First-principles data

| compound | space group | method | result |
|---|---|---|---|
| BaMgCu2P2 | P-3m1 | r2SCAN+SOC | volume 18.7 Å³/atom |
| NbGaBr6 | R-3 | DFT-HSE06 | theoretical smallest direct gap 1.358 eV |